DFT results

reaction SiH3N(CH3)2* → N(CH3)2* + SiH3* on Ru/Si-terminated CsCl-type RuSi(110) precovered with 7.2 Cl per nm², simulation cell of 0.97 nm² in the surface plane; harmonic transition-state theory on RPBE//rev-vdW-DF2 (remark: the surface itself rearranges; the layer rearranges into a higher form than its reference, and a lower one may exist; the barrier may be too high, as the path starts above the reactants' lowest state; only an estimate, as no saddle converged; may be too fast, as any rise to the separated fragments isn't counted; the reactant is unbound in this method, so this means little); log10(kf/s⁻¹) at 200 °C: -27.0; log10(kf/s⁻¹) at 300 °C: -20.4; log10(kf/s⁻¹) at 400 °C: -15.7
cubic Y2O3, Ge–Zr defect pair (Ge_{Y}–Zr_{Y}), charge 0, on the Y site with 6 O at 2.28 Å and the Y site with 6 O at 2.25 to 2.33 Å, atom: Ge with 3 O at 2.00 to 2.06 Å, part of the defect; r²SCAN ΔSCF (remark: such values missed their lab check); Ge 2p binding energy minus that of germanium substituting for yttrium in charge state +1: -1.57 eV; initial-state Ge 2p binding-energy shift with respect to the Ge_Y defect with charge +1: -1.46 eV; core-hole screening contribution to the Ge 2p binding-energy shift with respect to substitutional Ge_Y with charge +1: -0.11 eV
amorphous In-Ga oxide (In:Ga = 2:1), O atom (of a hydroxyl; neighbours In at 2.15 Å (which has 5 O), In at 2.18 Å (7 O), In at 2.32 Å (5 O); H at 1.006 Å; 1.01 Å from the defect) at interstitial H (charge -1; as a hydroxyl; nearest metals Ga at 2.4 Å, In at 2.5 Å, In at 2.7 Å, In at 2.7 Å and In at 2.8 Å); LAK ΔSCF on r²SCAN geometries (remark: a learned potential made the glass; metals trap two of the electrons, and in HSE06 such forms are almost never as stable as charge +1; without the cell's charged background, about 0.2 eV higher per unit of positive charge); core-electron binding energy shift ΔCEBE of O 1s from the O mean in the defect-free film: 0.73 eV
unfunctionalized GaN(10-10), ordered monolayer of the phosphonic acid C6H2F5O3P (R-PO(OH)2 → RPO3H* + H*, R = pentafluorophenyl, H* on a surface anion), molecular coverage 3.04 nm⁻², 1 per periodic cell; rev-vdW-DF2 (remark: this kind of calculation missed its lab check; such changes were mostly too negative; protons moved, so the layer isn't quite the equation's product); surface-dipole contribution to the work function change on coating (vacuum-level step, no band bending): 1.95 eV
InGaZnO4 in the amorphous phase, O atom (bonded to 2 In and 1 Ga; 3.34 Å from the defect) at an O vacancy with one H 3.4 Å away (charge -1; as H on metal; the missing O was bonded to 3 In and 1 Ga; the metals nearest to the vacant site are Ga at 1.5 Å, Zn at 1.9 Å, Ga at 2.2 Å, Zn at 3.2 Å and Ga at 3.3 Å); LAK on r²SCAN geometries (remark: such values missed their lab check; a learned potential made the glass; metals trap two of the electrons, and in HSE06 such forms are almost never as stable as charge +1); ¹⁷O QCC (C_Q): 4.95 MHz
α-cristobalite SiO2(101) with single silanols (one OH per surface Si) at 4.9 per nm², reaction O-VOCl2* + H2O + H2O → O-VOCl(OH)* + HCl + H2O (co-reactant's ligand exchange; following O-H* + VOCl3 → O-VOCl2* + HCl; the grafted V is bonded to one O of the surface), 1.63 nm² slab cell; ωB97M-V//r²SCAN+rVV10 (remark: r2SCAN+rVV10 missed its lab check on barriers); activation energy from the adsorbed state: 0.78 eV; relative energy of the transition state (zero = separated reactants): -0.36 eV; reverse activation energy from the adsorbed products: 0.19 eV; max(Ej − Ei) over all states i and later states j of the reaction path, including the desorbed state: 1.24 eV
a-InGaO (In:Ga = 1:1), In atom (bonded to 6 O; 3.67 Å from the defect) at an O vacancy (charge +2; the missing O was bonded to 4 In; nearest metals In at 2.1 Å, In at 2.2 Å, In at 2.2 Å, In at 2.2 Å and Ga at 3.4 Å); r2SCAN (remark: not checked against measurements; a learned potential made the glass; without the cell's charged background, about 0.2 eV higher per unit of positive charge; with the core hole its sign may differ); In 1s XPS binding energy shift (initial-state approximation) referenced to the mean of all In sites in the defect-free film: -0.43 eV; initial-state ΔBE(In 1s) vs. the same atom without the defect: 0.18 eV
NH2NH on chd-precovered Ru(0001) (1.3 chd/nm²), 1.59 nm² cell, chd: 1,3-cyclohexadiene; optB88-vdW//rev-vdW-DF2 (remark: the same calculation in rev-vdW-DF2 missed its lab check on clean surfaces; the search may have missed a lower arrangement of the layer; the clean surface's cell may differ in width); adsorption energy relative to that on the clean surface (positive = destabilized): 0.24 eV
ZnO in the NaCl (B1) structure with 8.33% yttrium on the metal sites and compensating metal vacancies on 4.17% of them, fully relaxed Zn42Y4O48 supercell, one special quasi-random structure; r2SCAN (remark: not checked against measurements); lattice parameter a: 4.323 Å
hexagonal GaN (P63mc) with Hf substituting for 6.25% of the Ga atoms (2.7×10²¹ cm⁻³), neutral dopants on a regular lattice, r2SCAN cell of the dopant-free crystal, SOC off; r2SCAN (remark: not checked against measurements); Hf d second-lowest conduction-band level, mean energy relative to the valence band maximum: 4.89 eV; bottom of the second-lowest Hf d level in the conduction band above the valence band edge: 4.23 eV; top of the second-lowest Hf d-derived conduction-band level, measured from the valence band maximum: 5.56 eV; occupation of the second-lowest Hf d level in the conduction band: 0.0 %; Hf site projection of the second Hf d-derived level from the bottom of those in the conduction band: 45 %
reaction Ru(Cp)* → Ru* + (Cp)* on Al/Ru-terminated RuAl(110); r²SCAN+rVV10//rev-vdW-DF2 (remark: this method puts whole depositions too far uphill; the slab's lower magnetic state isn't used); reaction energy with each species adsorbed separately: 0.87 eV
near-interfacial V_O defect with one H atom added, a-SiO2 on a-InGaZnO4, at a depth of 2.2 Å in amorphous InGaZnO4 from interface 2; HSE06 (remark: one site in one model; includes a wider rearrangement of the stack; an unsure charge correction; a lower structure may be missing; the passivant doesn't stay bonded at the defect; binding against interstitial H probably comes from the glass's unlike sites, not an attraction; not checked against measurements); binding energy (positive if bound) relative to interstitial H 6.0 Å into the amorphous InGaZnO4, Fermi level at mid-gap of amorphous InGaZnO4: 0.51 eV
anatase-phase TiO2/HfO2 superlattice with (001) interfaces, alternating 2 and 1 cation layers, stress-free, space group C2/c, axes of the ideal anatase cell with a ≤ b; PBEsol (remark: the same calculation in PBEsol on the r2SCAN+rVV10 structure missed its lab check); electronic contribution to the permittivity along a: 5.66; b-axis optical permittivity: 5.66; high-frequency relative permittivity parallel to the c axis: 5.24
BAs (F-43m) with Se on 6.25% of the As sites (2.3×10²¹ cm⁻³), periodic array of neutral dopants, at the undoped r2SCAN lattice; r2SCAN (remark: not checked against measurements); shift of the Fermi level relative to the conduction band edge due to spin-orbit coupling (rigid-band undoped host, same electron count): 0.000 eV
bare W(110) surface, C atom (in C5H5; bonded to H and 2 C, and to W of the surface; C-C 1.47 to 1.48 Å, C-surface W 2.36 Å; one of 2 alike) of the adsorbed product of the step CoCp2 → Co(C5H5)* + C5H5*, surface coverage 0.88 nm⁻²; RPBE ΔSCF on r²SCAN+rVV10 geometries (remark: not checked against measurements; the product may have lower forms); C 1s BE shift from C with 4 bonded H neighbors in CH4 vapor (WF of the adsorbate-free surface added): -1.92 eV
H/Ge(001)-(2×1), H-covered everywhere but the reaction site, reaction SiHCl3(g) → SiCl3* + H* (dissociative adsorption; SiCl3 goes to the Sn atom and H to the Ge atom) at the two atoms of one dimer (bare Ge and bare Sn), 2.56 nm² slab cell; RPBE//r²SCAN+rVV10 (remark: r2SCAN+rVV10 missed its lab check on barriers); activation energy from the adsorbed state: 0.79 eV; relative energy of the transition state (zero = separated reactants): 1.05 eV; reverse activation barrier Ea(rev): 1.58 eV; energetic span of the reaction path (largest rise from any state to a later one): 1.05 eV
fluorinated α-phase Al2O3(0001) with 10.2 F per square nanometre, ligand transfer F* + AlH(CH3)2 → H* + AlF(CH3)2, which hands H to a top Al atom (originally bonded to 2 O and 2 F), lateral cell area of 1.37 nm²; rev-vdW-DF2//r²SCAN+rVV10 (remark: r2SCAN+rVV10 missed its lab check on barriers; a higher saddle may lie on the way; a lower path may exist; the saddle may be that of another motion; the starting site has a lower form); activation energy from the adsorbed state: 0.21 eV; apparent activation barrier relative to the separated reactants: -1.43 eV; reverse activation energy from the adsorbed products: 0.50 eV; largest cumulative energy rise from any state to a later one on the reaction and desorption pathway: 1.64 eV
CH3CH2OH adsorbed on Rh(111) precovered with 3.0 CH2CHCH2 per nm², 1.01 nm² cell; RPBE//rev-vdW-DF2 (remark: the same calculation in rev-vdW-DF2 missed its lab check on clean surfaces); E_ads (negative if bound): 0.32 eV
Ge(001)-(2×1):Cl, reaction AsH3(g) + Cl* → AsH2* + HCl(g) (exchange with a surface group; the two bonds swap partners) at a surface Ge atom, 2.56 nm² slab cell; ωB97M-V//r²SCAN+rVV10 (remark: not checked against measurements; a higher saddle may lie on the way; the saddle covers only a later part of the step; the saddle covers only part of the step); reverse activation energy from the adsorbed products: 0.80 eV
H*-assisted removal of one ligand from Ir(acac)2* as Hacac* to leave Ir(acac)* on Ir(100), Hacac: acetylacetone (enol), acac: acetylacetonate; rev-vdW-DF2 (remark: the saddle is only one stage's, and another may be higher; the barrier may be far too high, as the path may not begin at the reactant's lowest pose; DFT didn't follow the whole path; the saddle is mainly another motion than the bond's breaking); dTS(Ir-O), breaking bond: 2.07 Å; d(O–H) at the transition state for the incipient bond: 0.99 Å; rigid-slab imaginary frequency at the first-order saddle point, given as a positive number: 10 cm-1; net charge on the adsorbate at the saddle point (Bader partitioning): 0.01 e; ZPE difference between transition state and initial state: 0.17 eV
post-reaction complex of the ligand exchange RuCl4 + Zn(C2H5)2 → Ru(C2H5)Cl3 + Zn(C2H5)Cl in the gas phase, singlet spin state; ωB97X-D3(BJ) (remark: a ground state's spin is unsure); entropy relative to the separated reactants at 298 K and 1 bar: -189.4 J/(mol K)
tetragonal Nb4N3 [#139], O in an interstitial position (O_{i}), O on the N site with the host atom pushed off it, p(H2O) = p(H2) = 1 bar, assuming no compound formation; r²SCAN+rVV10 on rescaled r²SCAN geometries (remark: not checked against measurements; the lowest interstitial has a host atom off its site, which may take a high barrier to reach; in the undisturbed crystal it would dissolve less, bind to vacancies more strongly and perhaps move faster; beyond the dilute limit, so only a formal value); log10 of the oxygen solubility (atoms per host atom) at 100 °C: 4.6; log10 of the oxygen solubility (atoms per host atom) at 400 °C: 1.7; log10 of the oxygen solubility (atoms per host atom) at 800 °C: 0.6
monoclinic ZrO2 [P21/c], Ir on Zr's site, net spin 1 μB at charge 0 and 0 μB at charge -1; HISS (remark: the host also self-traps holes; such barriers missed their lab check, and real ones can be far lower); Marcus barrier height for hole trapping at the defect with charge -1: 1.37 eV
perovskite SrTiO3 with 1 Ca for Sr and 1 Hf for Ti in 8 formula units, one quasi-random cell, stress-free, space group P1, pseudocubic axes a ≤ b ≤ c; PBEsol on r²SCAN+rVV10 geometries (remark: not checked against measurements); mean Born dynamical charge of titanium in the a direction: 6.70 e; average Born dynamical charge of Ti along b: 6.78 e; average Born effective charge of Ti along the c axis: 6.56 e; mean Born dynamical charge of hafnium in the a direction: 6.46 e; average Born dynamical charge of Hf along b: 6.51 e; average Born effective charge of Hf along the c axis: 6.40 e
the reaction Al(N(CH3)2)(dmap)* → Al(N(CH3)2)* + dmap* on Al-terminated NiAl(100), dmap: 1-dimethylamino-2-propoxide; harmonic transition-state theory on RPBE//rev-vdW-DF2 (remark: only an estimate, as no saddle converged); log10(kf/s⁻¹) at 200 °C: 5.5; log10(kf/s⁻¹) at 300 °C: 7.0; log10(kf/s⁻¹) at 400 °C: 8.0; common logarithm of the rate constant of the back reaction in s⁻¹ per site, at 300 °C and unit coverages: 6.6
Al(CH3)2 on aluminum-terminated γ-TiAl(110) with a pre-existing titanium coverage of 19.0 atoms per nm², simulation cell of 1.37 nm² in the surface plane; rev-vdW-DF2 (remark: the surface itself rearranges; the layer rearranges into a lower form than its reference; an adsorbed state may be short-lived); shortest Al–Ti bond length between adsorbate and surface: 2.64 Å; shortest C–Ti bond length between adsorbate and surface: 2.32 Å; shortest H–Ti bond length between adsorbate and surface: 2.13 Å; maximum Al-C bond length within the adsorbate: 2.39 Å; maximum C-H bond length within the adsorbate: 1.13 Å
the reaction CHCHCCHCHCHC* → CHCCHCHCHC* + CH* on Ni/Si-terminated NiSi(010) (axes b < a < c); harmonic transition-state theory on r²SCAN+rVV10//rev-vdW-DF2 (remark: the same calculation in rev-vdW-DF2 missed its lab check on barriers; the surface itself rearranges; the barrier may be too low, as DFT didn't follow the whole path); log10(kf/s⁻¹) at 200 °C: -1.3; log10(kf/s⁻¹) at 300 °C: 1.3; log10(kf/s⁻¹) at 400 °C: 3.1; common logarithm of the rate constant of the back reaction in s⁻¹ per site, at 300 °C and unit coverages: 3.3
gas-phase EI fragmentation pathway Cr(CO)4(OH2) + e⁻ → [Cr(CO)4]⁺ + H2O + 2e⁻; B2GP-PLYP-D3(BJ)//ωB97X-D3(BJ) (remark: not checked against measurements; a ground state's spin is unsure); thermodynamic threshold (T = 0 K): 9.12 eV
the reaction Mo((CH3)3CN)2(N(CH3)2)* → Mo((CH3)3CN)(N(CH3)2)* + (CH3)3CN* on Mo/Si-terminated tetragonal MoSi2(110); rev-vdW-DF2 (remark: this method puts whole depositions too far uphill); reaction energy with each species adsorbed separately: -0.82 eV
hydrogen-terminated silicon (110) with one Si-H bond per top-layer atom, etch step (*Si)(*SiH)2Si(OH) + HF(g) → (*SiH)2SiF(OH) + *SiH (HF breaking the Si-Si back bond), periodic slab with a lateral area of 1.25 nm²; HSE06-D3(BJ)//r²SCAN+rVV10 with a ωB97M-V cluster correction (remark: r2SCAN+rVV10 missed its lab check on barriers); activation energy from the adsorbed state: 2.11 eV; transition state energy ETS referenced to the free reactants: 1.70 eV; backward barrier: 2.67 eV
second transition state in the aqueous oxidation of the Ge-Ge bond of Ge(OH)F2-GeH3 (a cluster model of germanium) by peracetic acid, 3 further explicit waters, etchant at 1 mol/L, multistep oxidation; at this point: H transfer; ωB97M-V/SMD//B3LYP-D4; q_IAO(central Ge): 0.95 e; net atomic charge of the leaving Ge from IAO population analysis: 0.83 e
baddeleyite-type HfO2, La–N defect pair (La_{Hf}–N_{O}), charge -1, spin 1/2, on the O site with 4 Hf at a mean 2.20 Å, about C1 symmetry, nucleus: La with 6 O at 2.23 to 2.44 Å and 1 N at 2.42 Å, part of the defect, 2.42 Å from the atom with the most spin; DD-PBE0 on HSE06 geometries (remark: this charge is never the stable one; the isotropic part lacks core polarization); isotropic HFCC for lanthanum-139: 158 MHz; lanthanum-139 axial hyperfine parameter b (with A∥ = a + 2b): 73.7 MHz